Computed values

Within PBE0-D3(BJ)/SMD//B3LYP-D4, the aqueous cleavage of the Si-As bond of SiF3-AsH2 (a cluster model of arsenic-doped silicon) by water (in neat water with 3 additional explicit waters, associative route) (remark: this method missed its lab check; in ωB97M-V/SMD it lies below a neighboring minimum, so is no barrier from that side) is found to have a G(TS1) − G(separated reactants) for Si–O formation at 25 °C of 30.7 kJ/mol and a Gibbs free energy of the second transition state (H transfer) relative to the separated reactants at 25 °C of 14.8 kJ/mol.
Within TASK, an O vacancy close to the SiO2/Al0.25Ga0.75N interface for the two polar orientations of Al0.25Ga0.75N (Al0.25Ga0.75N(000-1) N-face/amorphous SiO2, interface 2, 1.8 Å into the SiO2, site with 1 Ga + 1 Si nearest neighbours) (remark: one site in one model; shallow levels aren't counted; the defect moves or rebonds away from this site) is found to have a stable charge state at the VBM of Al0.25Ga0.75N of 2 e and a stable charge state for the Fermi level at the Al0.25Ga0.75N conduction band minimum of 0.00 e.
Chromium at an interstitial site in rock-salt lead sulfide was studied in r²SCAN+rVV10 with HSE06 band edges (remark: a lower state may be missing; spin-orbit coupling matters here, and is left out; less sure for a partly filled d or f shell; this method missed its lab check), where its (+2/+1) double donor level above the valence band equals 0.33 eV and its (+2/+1) double donor level below the conduction band equals 0.48 eV.
Within ωB97M-V//r²SCAN+rVV10 with a CCSD(T) cluster correction, the reaction O-ZnMe* + H → O-Zn(CH2)* + H2 (hydrogen abstraction by a radical; following O-H* + ZnMe2 → O-ZnMe* + CH4; the grafted Zn is bonded to one O of the surface) on α-cristobalite SiO2(101) with 4.9 single silanols per nm² (1.63 nm² cell) (remark: not checked against measurements) is found to have a precursor-state adsorption energy before reaction (negative = bound) of 0.01 eV, a reaction energy ΔE, separated reactants → separated products of -0.05 eV, an energy change from separated reactants to products still adsorbed on the surface of -0.15 eV and an energy needed to release the adsorbed product into the gas phase of 0.10 eV.
Within PBEsol ΔSCF on r²SCAN+rVV10 geometries, a Hf atom (in C6H16HfN2; bonded to 2 N, and to 3 O of the surface) of the adsorbed product of the step O-H* + O-Hf(NEtMe)3* → (O)2Hf(NEtMe)2* + HNEtMe (earlier: Hf(NEtMe)4 binds at O-H and loses NEtMe as HNEtMe) on a-HfO2 functionalized with OH at 6.7 groups/nm² (surface concentration Γ = 0.84 nm⁻²) (remark: its lab check passed, but had no case like this; one small patch, and a learned potential made the glass; its calibration, in a metal, may not carry over; the product may have lower forms; less sure for a transition metal in a compound) is found to have a binding energy E_b of the hafnium 4f7/2 level with respect to the vacuum level of the surface without adsorbates (calibrated to one measured line) of 19.83 eV.
Within HSE06, an added Al atom (bonded to 5 O at 1.72 to 1.95 Å; 0.2 Å into the amorphous SiO2 from the interface) at an O vacancy with 2 Al in place of Zr and Hf beside it (charge -2; 0.8 Å into the orthorhombic Hf0.5Zr0.5O2 from the interface) in a stack of amorphous SiO2 with an orthorhombic Hf0.5Zr0.5O2(100) overlayer (remark: one small model of the interface; the alloy is an ordered stand-in; includes a wider rearrangement of the stack; atoms move off their sites) is found to have a ground-state IAO charge of Al of 1.26 e.
the aqueous cleavage of the Ge-O bond of Ge(GeH3)(OH)2-OGeH3 (a cluster model of germanium's native oxide) by acid hydrolysis with H3O⁺ (3 additional explicit water molecules, 1 M etchant, associative mechanism) was studied in ωB97M-V/C-PCM//B3LYP-D4 (remark: this method missed its lab check; probably too high, as the hydronium must stay beside the bond), where its ΔG‡ at 25 °C (maximum rise in G from the reactants or any prior minimum) equals 43.8 kJ/mol and its log10 of the Eyring rate constant per bond (s⁻¹) at 25 °C and 1 M etchant equals 5.1.
An O atom (neighbours Zn at 1.85 Å (which has 4 O), Zn at 1.87 Å (4 O), Zn at 1.89 Å (4 O)) in indium zinc oxide (amorphous, 1 In per 3 Zn) (quenched structure 6, no defects, broadening of 1 eV, energy axis shifted so the ZnO peak matches experiment) was studied in r²SCAN with half a core hole (remark: such values missed their lab check; a learned potential made the glass), where its O K-edge absorption onset at a cross section of 0.25 Mb equals 531.54 eV, its centroid energy of the O K-edge absorption spectrum between 528 and 548 eV equals 539.17 eV, its X-ray absorption peak energy E_p (O K edge, 1st of 3 peaks) equals 534.2 eV, its energy of the 2nd of 3 maxima in the oxygen K-edge X-ray absorption spectrum equals 536.4 eV and its position of the 3rd of 3 oxygen K-edge X-ray absorption peaks equals 542.9 eV.
An ordered monolayer of the sulfonic acid C12H26O3S (R-SO3H → RSO3* + ½ H2, R = dodecyl) on uncoated RuAl(110) substrate (molecular coverage 3.19 nm⁻², 2 per periodic cell) was studied in optB88-vdW on rev-vdW-DF2 geometries (remark: this kind of calculation missed its lab check; r2SCAN+rVV10's magnetism here may be an artefact; such changes were mostly too negative; noisy by about 0.05 eV), where its change in work function after coating (Δφ) equals -0.83 eV.
Within r²SCAN ΔSCF, the beryllium-hydrogen pair (Be(C)–H(i)) in diamond (carbon) (charge -1, atom: C with 1 H at 1.12 Å, 3 C at 1.52 to 1.53 Å and 1 Be at 1.87 Å, 1.1 Å from the defect) (remark: such values missed their lab check; one k-point can split like atoms by about 0.3 eV) is found to have an initial-state contribution to the C 1s core-level shift relative to the perfect crystal of -1.31 eV and a final-state term of the C 1s CLS (referenced to the defect-free bulk) of -0.03 eV.
A Zn atom (neighbours O at 1.89, 1.90 and 1.91 Å; nearest metal Ga at 3.16 Å; 2.19 Å from the defect) at an O vacancy (charge +2; the missing O was bonded to 2 In and 2 Zn; nearest metals Zn at 2.2 Å, Zn at 2.2 Å, Ga at 2.7 Å, In at 2.8 Å and In at 2.9 Å) in amorphous indium gallium zinc oxide with an atomic ratio of In:Ga:Zn = 1:1:4 was studied in LAK ΔSCF on r²SCAN geometries (remark: not checked against measurements; a learned potential made the glass; without the cell's charged background, about 0.2 eV higher per unit of positive charge), where its Zn 2p XPS binding energy shift vs. the mean over Zn atoms in the defect-free film equals 0.67 eV.
An O atom (bonded to 3 Ga; 3.09 Å from the defect) at an O vacancy (charge 0; the missing O was bonded to 4 Ga; nearest metals Ga at 1.9 Å, Ga at 1.9 Å, Ga at 2.4 Å, Ga at 2.8 Å and Ga at 3.1 Å) in indium gallium oxide (amorphous, 1 In per 5 Ga) was studied in LAK on r²SCAN geometries (remark: such values missed their lab check; a learned potential made the glass; includes a lasting rearrangement of the glass), where its nuclear quadrupole coupling constant C_Q of ¹⁷O equals 5.23 MHz.
Ta in place of one N atom in the top plane of the N-terminated ε-TaN(10-11) surface (Ta relaxes off the site) was studied in r²SCAN+rVV10 on rescaled rev-vdW-DF2 geometries (remark: the same calculation in rev-vdW-DF2 missed its lab check on pure metals), where its defect formation energy of substitutional Ta at N site, referenced to elemental solid Ta and gaseous NH3 minus 3/2 H2 equals 4.10 eV.
Within r²SCAN with a full core hole, an O atom (of a hydroxyl; neighbours Ga at 1.92 Å (which has 4 O), In at 2.13 Å (6 O); H at 0.976 Å; 0.98 Å from the defect) at interstitial H (charge +1; as a hydroxyl; nearest metals Ga at 2.5 Å, In at 2.6 Å, Ga at 2.7 Å, Ga at 2.8 Å and In at 3.2 Å) in amorphous In-Ga oxide (In:Ga = 1:2) (remark: such values missed their lab check; a learned potential made the glass) is found to have an oxygen K-edge absorption threshold shift ΔE relative to the same atom in the absence of the defect of 2.31 eV and an O K-edge XANES centroid shift (same atom, with defect minus without) of 1.06 eV.
Within transition-state theory on HSE06-D3(BJ)//r²SCAN+rVV10, the reaction SiH2Cl2(g) + H* → SiH2Cl* + HCl(g) (exchange with a surface group; the molecule's Cl atom bonds to the surface group's H atom, and the rest of the molecule stays on the surface) at a surface N atom on AlN (000-1) surface, H-covered (3/4 of top-layer atoms capped by H, 1.00 nm² supercell) (remark: not checked against measurements; a higher saddle may lie on the way) is found to have a log10(r/s⁻¹) per free site from the gas at 1 Torr and 1100 °C of -3.3, a log10(r/s⁻¹) per free site from the gas at 1 Torr and 1350 °C of -2.4, a log10(r/s⁻¹) per free site from the gas at 1 Torr and 1600 °C of -1.8, a log10 of the rate constant (s⁻¹) for reaction from the adsorbed state at 1100 °C of 2.1, a log10 of the rate constant (s⁻¹) for reaction from the adsorbed state at 1350 °C of 3.9 and a log10 of the rate constant (s⁻¹) for reaction from the adsorbed state at 1600 °C of 5.2.
an extra Pb atom in organosilicate glass (SiCOH) with CH2 as a quarter of its bridges (average of the lowest-energy sites of the cells) was studied in HSE06 on r²SCAN geometries (remark: not checked against measurements; the glass is a bond-switching model), where its (+2/+1) double donor level above the valence band equals 2.09 eV and its (+1/0) donor level above the valence band equals 3.15 eV.
undoped tetragonal ZrO2 (P42/nmc) with charge-uncompensated vacancies on 3.12% of O sites (epitaxially constrained to the polar phase's -2% biaxially strained (001) plane, in its own most stable orientation, Zr32O62 cell) was studied in LDA (remark: the same calculation in r2SCAN+rVV10 missed its lab check), where its ΔE relative to the polar Pca2_1 film equals -13.8 meV per formula unit.
Within r²SCAN+rVV10, the reaction Zr(NMe2)4 → Zr(NMe2)3* + NMe2* (dissociative adsorption) on clean (100) surface of TiN (in-plane supercell area 1.16 nm²) (remark: this method missed its lab check on barriers; crowded by its periodic images; its electronic state is in doubt) is found to have a transition-state energy relative to the adsorbed state of 1.15 eV, an E_TS relative to separated reactants of -2.04 eV, an activation energy of the reverse reaction of 0.61 eV and a ΔE‡_overall, largest rise from any state to a subsequent one of 1.15 eV.
the polar Pca2₁ phase of ZrO2 with 6.25 cat.% Lu and compensating vacancies on 1.56% of O sites (in-plane cell vectors of the polar phase's (111) plane scaled by -2% biaxial strain, own orientation of lowest energy, one special quasi-random Zr30Lu2O63 cell) was studied in r²SCAN (remark: not checked against measurements), where its ΔE relative to the polar Pca2_1 film equals -0.8 meV per formula unit.
the first activated complex formed as HBr splits the cadmium–tellurium bond of Cd(OH)(H2O)2-TeH (a cluster mimicking CdTe) in aqueous solution (3 further explicit waters, etchant at 1 mol/L, its parts already together, a path on which the metal first binds the new group; at this point: Cd-Br forms) was studied in ωB97M-V/SMD//B3LYP-D4, where its Cd(central)–Te(leaving) Wiberg index equals 0.54, its IAO charge on the central Cd atom equals 1.39 e and its IAO charge on the leaving Te equals -0.59 e.
S substituting for O near the interface of amorphous HfO2 on single-layer MoS2 (d = 1.4 Å from interface 2 into a-HfO2, local coordination 4 × Hf) was studied in TASK (remark: one site in one model; a metastable level in HSE06; includes a wider rearrangement of the stack; the same calculation in HSE06 missed its lab check), where its E_t − E_V (+1/0, ML MoS2) equals 0.72 eV.
the W/o-Hf0.5Zr0.5O2/W stack in short circuit ((001)-oriented Pca2_1 film, (110)-oriented metal) (8 cation planes thick, ordered alloy, bcc W strained to fit the film, single domain, polarization counted from cubic fluorite, with Ga in place of all the outermost cations and 1/2 O removed for each outermost cation at its top interface, polarized toward the top interface) was studied in r²SCAN+rVV10 (remark: the same calculation in HSE06 missed its lab check; an interface reacted), where its electron Schottky barrier height with polarization pointing away from the interface equals 1.55 eV, its n-type Schottky barrier with polarisation pointing towards the interface equals 1.87 eV, its p-type Schottky barrier with polarisation pointing away from the interface equals 3.05 eV and its φ_Bp at the interface where P points from the film into the electrode equals 2.73 eV.
Within rev-vdW-DF2, the Ag_Cu substitutional defect at the coincidence interface of θ-CuAl2(001) terminated by Al and two graphene layers (solute density one per 1.08 nm², 3:20 coincidence cell, 15° rotation, graphene strained by 3.5% and -0.4%) (remark: the same calculation in r2SCAN missed its lab check; an idealized interface, with no sites tried inside the graphene) is found to have a Rice-Wang change in work of separation per solute atom, solute on the CuAl2 fracture surface (negative if embrittling) of 0.04 eV.
A loss peak (mostly the O-H stretch of hydrogen-bonded OH bonded to In and Zr) in the infrared difference spectrum (after less before, reacting groups only, field normal to the surface, 20 cm-1 line width) of the step O-ZrCl3* + H2O → O-ZrCl2(OH)* + HCl (earlier: ZrCl4 binds at O-H and loses Cl as HCl) on InGaZnO4 (amorphous, surface OH: 6.9 nm⁻²) (1.2 nm² per periodic cell) was studied in r²SCAN+rVV10 (remark: such values missed their lab check in r2SCAN+rVV10; one small patch, and a learned potential made the glass; other bonds also changed, which the equation doesn't show; the product may have lower forms), where its ν̃_harm equals 2515 cm⁻¹.
Within G₀W₀@r²SCAN + r²SCAN+rVV10 relaxation energies, Sn on Cd's site in zinc-blende CdTe (F-43m) (remark: spin-orbit coupling matters here, and is left out; not converged with the cell's size; not checked against measurements) is found to have a (+2/+1) double donor level above the valence band of 0.72 eV and a (+1/0) donor level above the valence band of 1.07 eV. Experiment gives CdTe (F-43m) a defect level above the valence band of 0.8 eV (for Sn, deep donor, Sn2+/3+ level) and a defect level below the conduction band of 0.85 eV (for Sn, deep donor, Cd site).
Yttrium diffusion via vacancies in tantalum (Im-3m, No. 229) (Ta-site substitutional–vacancy pair, vacancy also on the Ta site) was studied in RPBE on r²SCAN geometries (remark: not checked against measurements; may not be converged with the cell's size), where its binding energy of the solute–vacancy pair (positive values mean binding) equals 1.03 eV.
O3 adsorbed on bare Cu(110) (coverage 0.93 per nm², reacted: split into 3 × O (on Cu), 2 O-O bonds opened) was studied in rev-vdW-DF2 (remark: the same calculation in r2SCAN+rVV10 missed its lab check; other products may be lower), where its ΔE_ads, reactive, from the gas phase (exothermic < 0) equals -6.74 eV.
A Ga atom (bonded to 4 O at 1.79 to 1.99 Å) in gallium zinc oxide (amorphous, 2 Ga per 1 Zn) (quenched structure 3, no defects) was studied in r²SCAN with semicore states (remark: such values missed their lab check; a learned potential made the glass; the sign means little, as η is near 1), where its ⁷¹Ga NMR quadrupolar coupling parameter C_Q equals 22.1 MHz.
Within r²SCAN on rescaled PBEsol geometries, an extra O atom in amorphous VN (begun with parallel moments, in one cell, at the highest saddle of the easiest endless path, with nearby atoms V 1.93, V 1.98, V 2.00 Å away, without zero-point energy) (remark: not checked against measurements; this functional tends to overestimate metals' moments; for H in metallic glasses such barriers are mostly above the measured ones; a learned potential made the glass) is found to have an activation energy for permeation per atom relative to triplet O2 gas of -1.30 eV.
the homogeneous gas-phase protolytic reaction between SiHI2NH2 and NH3 producing SiI2(NH2)2 and H2 was studied in ωB97X-D3(BJ), where its Δ‡S at 298 K and 1 bar (singlet PES, referenced to separated reactants) equals -166.0 J/(mol K) and its ΔZPVE from the separated reactants to the singlet TS equals -1.1 kJ/mol.
O-deficient orthorhombic Pca2_1 Hf0.5Zr0.5O2 with uncompensated vacancies on 1.56% of the O sites ((111)-oriented film at 0% epitaxial strain, biaxial, one Hf16Zr16O63 special quasirandom structure, uniform switching in which polar layers become spacers and vice versa) was studied in LDA (remark: the same calculation in r2SCAN+rVV10 missed its lab check; real films switch at far lower fields), where its theoretical intrinsic coercivity from the steepest slope of the polarization-reversal path, forward equals 14.8 MV/cm and its intrinsic coercive field for backward switching, from the steepest slope of the energy path equals 12.1 MV/cm.
Mn diffusion along the coincidence interface of Cu(111) with two sheets of graphene (supercell with 12:13 surface unit cells, rotation angle 16.1°, in-plane strains in graphene of -1.5% and -1.5%) was studied in RPBE+D4 (remark: the same calculation in r2SCAN missed its lab check; an idealized interface), where its migration energy of the Mn–vacancy pair on Cu sites along [-101] equals 0.94 eV and its migration energy of the Mn–vacancy pair on Cu sites along [1-21] equals 0.94 eV.